{"compound": "α-cristobalite SiO2(101) with 4.9 single silanols per nm²", "system": "O atom (in Cl3GeH2HfO3; bonded to H and Ge; accepting an H bond from O, donating an H bond to O; one of 2 alike) of the adsorbed product of the step Ge-O-H* + HfCl4 → Ge-O-HfCl3* + HCl (earlier: GeCl4 binds at O-H and loses Cl as HCl, then H2O replaces the grafted group's Cl with OH, releasing HCl (three times)), coverage 0.61 per nm²", "method": "r2SCAN on r2SCAN+rVV10 geometries", "remark": "the product may have lower forms", "Bader charge of O (ground state) [e]": -1.31, "Bader charge of O (with the core hole, counting its charge) [e]": -0.82, "adsorbate's gain of Bader electrons with the core hole (which overstates the charge transfer)": 0.18, "range of the initial-state O 1s shifts over the like atoms (highest less lowest) [eV]": 0.10}